Simulation summary

beta-Si3N4, nearest-neighbor Ge_Si–Hf_Si pair, overall spin moment 1 μB when the defect charge is -1, 0 μB when it is -2, metastable arrangement when it is -2
functional: DFT (r2SCAN)
remark: one charge is never the lowest (negative U); such values missed their lab check
emission width at 0 K (hole capture at charge -2): 0.74 eV

anatase TiO2, Y_Ti, μ_tot(q = 0) = 1 μB, μ_tot(q = -1) = 0 μB
functional: HISS
remark: the same atoms are lower as another defect; such values missed their lab check
emission width at 0 K (electron capture at charge 0): 0.62 eV

sinoite (Si2N2O), Bi_Si, μ_tot(q = -1) = 0 μB, μ_tot(q = -2) = 1 μB
functional: DD-r2SCAN
remark: it has rearranged away from the named sites; one charge is never the lowest (negative U); such values missed their lab check
emission width at 0 K (hole capture at charge -2): 0.49 eV

rock-salt MgO, Pd_Mg, μ_tot(q = 0) = 2 μB, μ_tot(q = -1) = 1 μB
functional: DD-r2SCAN
remark: such values missed their lab check
emission width at 0 K (electron capture at charge 0): 0.73 eV
emission width at 0 K (hole capture at charge -1): 0.72 eV